Computed values

Within PBEsol, cubic LaCu3O4 (#223) is found to have a D(E) averaged from about 0.4 eV below to about 0.4 eV above EF of 0.401 states/eV per atom. Within PBEsol, hexagonal YLuCu2Si2 (#187) is found to have a D(E) averaged from about 0.4 eV below to about 0.4 eV above EF of 0.405 states/eV per atom. orthorhombic TaW3Se8 (#44) (under uniaxial strain of +1.5% in the [100] direction) was studied in r2SCAN+D3(BJ), where its D(E) averaged from about 0.4 eV below to about 0.4 eV above EF equals 0.250 states/eV per atom, its strain energy equals 2.452 meV per atom and its uniaxial stress (tension positive) equals 2.587 GPa. Within r2SCAN, Fe13Ge3 (Pm-3m) (-0.75% biaxial strain in the (001) plane) is found to have a D(E) averaged from about 0.4 eV below to about 0.4 eV above EF of 0.634 states/eV per atom, a spin polarisation in the vicinity of the Fermi level of -44.47 % and a maximum spin magnetic moment on a single atom of 2.885 μB. cubic Zr4Ni5Au3Sn4 (#215) was studied in PBEsol (remark: doubtful), where its D(E) averaged from about 0.4 eV below to about 0.4 eV above EF equals 0.386 states/eV per atom. Within r2SCAN, Ta5WMo6 (Immm) is found to have a D(E) averaged from about 0.4 eV below to about 0.4 eV above EF of 0.601 states/eV per atom, a G_VRH of 97.95 GPa, an isotropic Young's modulus in the Voigt–Reuss–Hill (VRH) scheme of 260.0 GPa, a Poisson's ratio νH in the Hill approximation of 0.327, a longitudinal sound speed in the polycrystalline material of 5.222 km/s and a S-wave velocity of the polycrystalline material of 2.647 km/s. Within PBEsol, monoclinic Pt5NiSi6 (#12) (with the lattice vectors of Co5NiSi6) is found to have a D(E) averaged from about 0.4 eV below to about 0.4 eV above EF of 0.237 states/eV per atom. trigonal PbSi5C3Ge3 (#156) (with the lattice vectors of SnSi5C3Ge3) was studied in GFN1-xTB (tight binding), where its D(E) averaged from about 0.4 eV below to about 0.4 eV above EF equals 0.207 states/eV per atom. Within BEEF-vdW, trigonal Ni2Au3CuSn6 (#163) is found to have a D(E) averaged from about 0.4 eV below to about 0.4 eV above EF of 0.402 states/eV per atom. tetragonal Fe2Rh5Pd (#139) was studied in PBEsol, where its D(E) averaged from about 0.4 eV below to about 0.4 eV above EF equals 1.154 states/eV per atom and its maximum spin magnetic moment on a single atom equals 2.845 μB. tetragonal BaSrCaFeSe6 (#131) was studied in r2SCAN, where its D(E) averaged from about 0.4 eV below to about 0.4 eV above EF equals 0.678 states/eV per atom, its spin polarisation in the vicinity of the Fermi level equals -35.26 % and its maximum spin magnetic moment on a single atom equals 2.452 μB. Within r2SCAN, orthorhombic silicon (#63) (remark: doubtful) is found to have a D(E) averaged from about 0.4 eV below to about 0.4 eV above EF of 0.363 states/eV per atom. Within PBEsol, orthorhombic LaPdAl (#62) (with the lattice vectors of GdPdAl) is found to have a D(E) averaged from about 0.4 eV below to about 0.4 eV above EF of 0.500 states/eV per atom. Within HSE06, tetragonal MgTiRh4Zn2 (#119) is found to have a D(E) averaged from about 0.4 eV below to about 0.4 eV above EF of 0.303 states/eV per atom. Within SG4, trigonal CoAuCuIn3 (#164) is found to have a D(E) averaged from about 0.4 eV below to about 0.4 eV above EF of 0.624 states/eV per atom. orthorhombic Cr6FePd5 (#71) was studied in PBEsol (remark: doubtful), where its D(E) averaged from about 0.4 eV below to about 0.4 eV above EF equals 1.052 states/eV per atom, its spin polarisation in the vicinity of the Fermi level equals 28.66 % and its maximum spin magnetic moment on a single atom equals 2.436 μB. monoclinic HfZrNb2O8 (#8) was studied in r2SCAN, where its D(E) averaged from about 0.4 eV below to about 0.4 eV above EF equals 0.130 states/eV per atom. Nb10Mo (C2/m) was studied in HSE06, where its D(E) averaged from about 0.4 eV below to about 0.4 eV above EF equals 1.002 states/eV per atom. Mo4TiSe8Te2 (P3m1) was studied in vdW-DF-C09, where its D(E) averaged from about 0.4 eV below to about 0.4 eV above EF equals 0.514 states/eV per atom. hexagonal Sc3P2Bi (#194) was studied in rSCAN (remark: doubtful: the average over energy may be far from the value at the Fermi level itself, and can even change the other way), where its D(E) averaged from about 0.4 eV below to about 0.4 eV above EF equals 0.366 states/eV per atom. Within PBEsol, trigonal Ca3HfRh8 (#156) is found to have a D(E) averaged from about 0.4 eV below to about 0.4 eV above EF of 0.801 states/eV per atom. ScMnSn (Pnma) was studied in PBEsol, where its D(E) averaged from about 0.4 eV below to about 0.4 eV above EF equals 0.885 states/eV per atom and its maximum spin magnetic moment on a single atom equals 3.156 μB. Within PBEsol, orthorhombic Sr2LuInTe4 (#74) (C2/m ordering, 62% unlike pairs) is found to have a D(E) averaged from about 0.4 eV below to about 0.4 eV above EF of 0.223 states/eV per atom and an energy per atom referenced to the P2/m-ordered phase with 46% unlike pairs of -8.705 meV per atom. monoclinic ordered Ta1.5Nb0.5Ru (#12) was studied in HISS, where its D(E) averaged from about 0.4 eV below to about 0.4 eV above EF equals 0.512 states/eV per atom.